DFT results

According to GGA-PBE, the Ga$_{2}$SbBi(11$\bar{2}$0) surface in R3m, #160 (slab thickness = 9.0 Å) has an ionization energy of 4.27 eV.